* B in place of one Si atom 2.6 Å below the Si/Ti-terminated Ti5Si3(0001) surface: r²SCAN+rVV10 on rescaled rev-vdW-DF2 geometries (remark: the same calculation in rev-vdW-DF2 missed its lab check on pure metals; the slab may have a lower magnetic state) substitution energy (B taken from gaseous BH3 minus 3/2 H2, Si returned to solid Si) 0.20 eV, segregation energy (from the like site 5.1 Å deep, negative if this site is favored) -0.03 eV
* I-doped W(110) (one substitutional dopant, site 4.4 Å below the surface): RPBE on rescaled rev-vdW-DF2 geometries (remark: the same calculation in rev-vdW-DF2 missed its lab check on pure metals) substitution energy (I taken from gaseous HI minus ½ H2, W returned to solid W) 5.37 eV
* substitutional Hf at the Si site 4.2 Å below the Ru/Si-terminated CsCl-type RuSi(110) surface: rev-vdW-DF2 (remark: this method missed its lab check on pure metals) substitution energy (Hf taken from solid Hf, Si returned to solid Si) -0.46 eV
* Co/Si-terminated CoSi(100) with one Si atom 0.6 Å below the surface replaced by Ga: rev-vdW-DF2 (remark: this method missed its lab check on pure metals; the clean slab may be magnetic) substitution energy (Ga taken from gaseous GaH3 minus 3/2 H2, Si returned to solid Si) -1.02 eV
* Ga substituting for one Ir atom 4.6 Å beneath the stepped Ir(211) surface: RPBE on rescaled rev-vdW-DF2 geometries (remark: the same calculation in rev-vdW-DF2 missed its lab check on pure metals) substitution energy (Ga taken from gaseous GaH3 minus 3/2 H2, Ir returned to solid Ir) -1.33 eV
* substitutional H at the Ti site 1.8 Å below the Si-terminated C54-TiSi₂(111) surface, axes a < b < c, H sits at the side of the vacancy, whose formation is included: RPBE on rescaled rev-vdW-DF2 geometries (remark: the same calculation in rev-vdW-DF2 missed its lab check on pure metals; the clean surface is partly reconstructed; metastable, as the impurity lies lower away from the site) substitution energy (H taken from gaseous ½ H2, Ti returned to solid Ti) 3.17 eV, segregation energy (from the like site 4.7 Å deep, negative if this site is favored) -0.74 eV
* As in place of one Co atom 1.9 Å below the Co/Si-terminated CoSi2(110) surface: r²SCAN+rVV10 on rescaled rev-vdW-DF2 geometries (remark: the same calculation in rev-vdW-DF2 missed its lab check on pure metals; metastable, as a structure with a displaced host atom lies lower) substitution energy (As taken from gaseous AsH3 minus 3/2 H2, Co returned to ferromagnetic solid Co) 1.48 eV, segregation energy (from the like site 3.8 Å deep, negative if this site is favored) -0.14 eV
* Ta(110) with one top-layer Ta atom replaced by N, N shifts off the site during geometry optimization: r²SCAN+rVV10 on rescaled rev-vdW-DF2 geometries (remark: the same calculation in rev-vdW-DF2 missed its lab check on pure metals) substitution energy (N taken from gaseous NH3 minus 3/2 H2, Ta returned to solid Ta) -0.71 eV, segregation energy (from the like site 4.6 Å deep, negative if this site is favored) -1.43 eV